Calculated properties

Q: What does DFT (PBEsol) give for H substituting for O (site 1 of 3) in Sr3Fe2O7 (I4/mmm) (1 in 28)?
A: The density of states within about 0.4 eV of the Fermi level is 0.298 states/eV per atom, the net spin moment of the cell is 25.36 μB and the largest spin moment on one atom is 2.725 μB.

Task: estimate the HSE06 hybrid DFT result for an Al substitutional on Ga (4-fold site) in YRh2Ga2 (#67) (sublattice concentration 1/12).
Answer: substitution energy -0.31 eV

Q: What does r2SCAN meta-GGA give for a neutral Zr-on-Li antisite (site 2 of 2) in Rb2Li2ZrTe4 (#5) (36-atom supercell, referenced to the pure elements)?
A: The defect formation energy is 1.42 eV.

Q: What does DFT (PBEsol) give for Co2V2O7(110) (#12) (d_slab = 9.8 Å)?
A: The work function is 5.63 eV.

Q: What does DFT (PBEsol) give for Al2Ga2NPAs2 (#5)?
A: The energy of formation is -0.44 eV per atom.

Q: What does PET-MAD-S 1.6 (machine-learned potential) give for Mg3Ir2CuIn3 (#189)?
A: The volume is 17.9 Å³ per atom.

Q: What does DFT-LDA give for Cu2SnS3(100) (#36) (d_slab = 11.4 Å) (remark: doubtful: it includes the strain energy of another functional's geometry)?
A: The surface energy is 0.40 J/m².

Task: estimate the WC result for Co substituting for Cu (site 2 of 2) in Cu2NiSnO4 (P2/m) (25% Co).
Answer: net spin moment of the cell 6.015 μB and largest spin moment on one atom 2.013 μB

Q: What does DFT (PBEsol) give for Hf substituting for Ca in CaLaPd5P2 (P4/mmm) (1 in 4)?
A: The density of states within about 0.4 eV of the Fermi level is 0.301 states/eV per atom.

Q: What does DFT (PBEsol) give for a slab model of the (010) surface of BeZnTe2 (~8 Å slab cut parallel to {11-20} of the hexagonal parent structure, with Se occupying the outermost Te sites)?
A: The mean distance to the nearest neighbour is 2.337 Å, the height between the outermost atoms is 6.250 Å and the distance from a replaced site to the nearest atom of the rest of the film is 2.129 Å.

Task: estimate the r2SCAN meta-GGA result for Sc3BiS6(010) (#11) (d_slab = 3.8 Å).
Answer: surface energy 0.39 J/m²

Q: What does r2SCAN meta-GGA give for MnB (#63)?
A: The density of states within about 0.4 eV of the Fermi level is 0.351 states/eV per atom, the spin polarisation near the Fermi level is 8.01 % and the largest spin moment on one atom is 2.233 μB.

Task: estimate the SevenNet-l3i5 (machine-learned potential) result for a neutral As vacancy (next to 2 Ni, 2 Pd and 3 Zr) in Zr3PdNi3As4 (#6) (33-atom supercell, referenced to the pure elements).
Answer: defect formation energy 2.55 eV

Task: estimate the r2SCAN meta-GGA result for the (100) surface of LaPd5Ag2 (I4/mmm) (10.4 Å film).
Answer: mean distance to the nearest neighbour 2.793 Å, distance between the film's outermost nuclei 8.680 Å and shortest distance between two atoms 2.713 Å

Q: What does rVV10 give for ScOCl (#59) (remark: doubtful)?
A: The hole mass (harmonic mean over directions) is 0.893 m_e.

Task: estimate the HSE06 hybrid DFT result for Nb2CuSn (#123).
Answer: density of states within about 0.4 eV of the Fermi level 0.342 states/eV per atom